First-principles data

We ran Meep, on r2SCAN+rVV10 on rhenium silver boride (Re₂AgB₃) in P-3m1 and found that its dense L/S contrast of the mask is 95.9 % and its best focus (BF) difference between two pitches on the photomask is 6.0 nm.